Simulation summary

[ωB97M-V/C-PCM//B3LYP-D4] hydrolysis of the Ge-Ge bond in GeH2(GeH3)-GeH3 (a cluster model of germanium) in aqueous solution, 6 additional explicit water molecules, pure water, direct pathway without an adduct (remark: this method missed its lab check; no saddle was found, so a constrained structure stands in for it): free energy of TS1 (forming Ge-O, breaking Ge-Ge) relative to isolated reactants at 25 °C = 177.6 kJ mol⁻¹
[DLPNO-CCSD(T)/CBS//B3LYP-D4 plus ωB97M-V/SMD solvation] water attack on GeH3-OH with Ge–O bond rupture under aqueous conditions, 3 additional explicit water molecules, pure water, associative mechanism (remark: this method missed its lab check; in ωB97M-V/SMD it lies below a neighboring minimum, so is no barrier from that side): ΔG(separated reactants → TS1) for Ge-O formation with 2 H transfers at 25 °C = 107.4 kJ mol⁻¹